Computed values

- SrZn2AlSi [I4mm], neutral Al vacancy, periodic cell with 25 atoms: r²SCAN+SOC density of states within about 0.4 eV of the Fermi level 0.309 states/eV per atom
- Fe3Co3Pt [I4mm]: r2SCAN density of states within about 0.4 eV of the Fermi level 0.575 states/eV per atom, spin polarisation near the Fermi level -55.28 %, largest spin moment on one atom 3.126 μB